| crystal | system | theory | remark | result |
|---|---|---|---|---|
| interstitial H near the interface of Al2O3 on cation-terminated In0.5Ga0.5As(001) | 7.3 Å into the In0.5Ga0.5As from interface 1, the upper cation-terminated (001) face of In0.5Ga0.5As against Al2O3, bonded to 1 As at charge +1, bonded to 1 Ga at charge -1 | HSE06 | one site in one model | net spin moment (charge state 0) 1 μB; length of the H atom's shortest bond, to As (charge state 0) 1.703 Å; intrinsic atomic orbital (IAO) charge of the H atom (charge state 0) -0.06 e; largest Hirshfeld spin of one atom, on As (charge state 0) 0.31 μB |
| Ga vacancy with added 3 H near the interface of amorphous SiO2 on amorphous InGaZnO4 | 2.6 Å into the amorphous InGaZnO4 from interface 1 | HSE06 | one site in one model | net spin moment (charge state 0) 0.00 μB |
| interstitial O near the orthorhombic Hf0.5Zr0.5O2(100)/amorphous SiO2 interface | 0.4 Å into the orthorhombic Hf0.5Zr0.5O2 from interface 2, bonded to 1 Hf + 1 Si + 1 Zr at charge +2, bonded to 1 Hf + 1 Si + 1 Zr at charge -2 | HSE06 | one site in one model; its rebonding leaves an atom further out short of a bond; the defect moves or rebonds away from this site; its depth differs with its charge | net spin moment (charge state +2) 0.00 μB; length of the O atom's shortest bond, to Si (charge state +2) 1.640 Å; intrinsic atomic orbital (IAO) charge of the O atom (charge state +2) -0.85 e |
| Al on Si's site with added H near the interface of SiO2 on the polar faces of 4H-SiC | 0.6 Å into the 4H-SiC from interface 1, the Si face, (0001), of 4H-SiC against SiO2 | HSE06 | one site in one model; its depth differs with its charge | net spin moment (charge state 0) 0.00 μB |